GdO4V (space group I41/amd)
functional: BEEF-vdW
largest local magnetic moment (spin contribution): 6.759 μ_B

D019 Co3Pt (0001), film 8.2 angstroms in thickness
functional: r²SCAN+rVV10
largest local magnetic moment (spin contribution): 2.091 μ_B

Cl6MnSnTl2 (11-20) (space group R-3), film 7.4 angstroms in thickness
functional: r²SCAN+rVV10
remark: not the ground state; doubtful: the result may have an error that comes from the set-up or the analysis
largest local magnetic moment (spin contribution): 4.402 μ_B

Mo2Se2Te4V (space group P3m1)
functional: DFT-LDA
remark: doubtful: the moment doesn't fit the electron count, so bands are partly filled on this k-mesh
largest local magnetic moment (spin contribution): 0.745 μ_B